DFT results

Task: estimate the DFT-r2SCAN result for La3Zn7Ga4 (space group C2/m).
Answer: average Bader volume of La 22.2 Å³, average Bader volume of Zn 18.0 Å³ and average Bader volume of Ga 20.6 Å³